{"compound": "germanium-IV(110) slab", "system": "7.4 Å film, hydrogen-capped", "method": "PBEsol", "ionization energy [eV]": 4.45}
{"compound": "α-cristobalite silicon dioxide(001) slab", "system": "21.1 Å film", "method": "PBEsol", "ionization energy [eV]": 8.08, "lab value": "SiO2 (amorphous): ionisation energy 9.4 eV"}
{"compound": "Na2TeO3", "space_group": "Pma2", "system": "(100) surface, 5.3 Å film", "method": "r²SCAN", "ionization energy [eV]": 4.07}
{"compound": "stannous oxide", "system": "nanosheet", "method": "LDA", "ionization energy [eV]": 5.77}